First-principles data

CsTlTiF6 (P3m1), -1% uniaxial strain along [11-20]; PBEsol (remark: doubtful); me*: 6.88 m_e
Mg4SnZnO6 (P2/m); PBEsol; me*: 0.53 m_e
BaPbZr2O6 (P4/mmm); mBJ (remark: doubtful); me*: 0.70 m_e
LaYLu2O6 (Pm); SCAN; me*: 0.57 m_e
scheelite-type silver pertechnetate, +1% axial strain in the [001] direction; PBEsol; me*: 1.03 m_e
rock-salt LiCl (Fm-3m), at 3 GPa; PW91; me*: 0.45 m_e
manganese dioxide (P4_2nm), +0.5% axial strain in the [110] direction; r²SCAN; me*: 1.31 m_e
LiYZr2O6 (Amm2); LDA; me*: 0.55 m_e
GaAl2B2As5 (Imm2), -2% axial strain in the [100] direction; PBEsol (remark: doubtful: the gap is so narrow that the bands may be inverted); me*: 0.36 m_e
YYbAl2O6 (P-3m1), under +2.4% shear between [1-100] and [0001]; PBEsol; me*: 0.39 m_e
h-boron nitride (P6_3/mmc), -2% (0001) biaxial strain; non-SCC DFTB+LJ (tight binding); me*: 0.53 m_e
TaNbO5 (I4mm), at 4 GPa; PBE; me*: 0.40 m_e